DFT results

formula  symmetry  system  functional  remark  equilibrium log₁₀[c_pair/(c1 c2)] in dilute solution at 100 °C (c1 and c2 for unpaired atoms, all concentrations per host atom)  equilibrium log₁₀[c_pair/(c1 c2)] in dilute solution at 400 °C (c1 and c2 for unpaired atoms, all concentrations per host atom)
Al  Fm-3m  Mo-O pair (Mo on Al's site and interstitial O), 108-site supercell  RPBE on rescaled r2SCAN geometries  not checked against measurements; takes r2SCAN's k-mesh correction, which is too large for this functional; may not be converged with the k-mesh; only an order of magnitude, with no vibrational entropy  2.3  1.9
Ir  Fm-3m  Cu-C pair (Cu on Ir's site and interstitial C), 108-site supercell  RPBE on rescaled r2SCAN geometries  not checked against measurements; only an order of magnitude, with no vibrational entropy  5.4  3.4
Cu  Fm-3m  Al-F pair (Al on Cu's site and F on Cu's site), 108-site supercell  RPBE on rescaled r2SCAN geometries  not checked against measurements; only an order of magnitude, with no vibrational entropy  6.3  3.4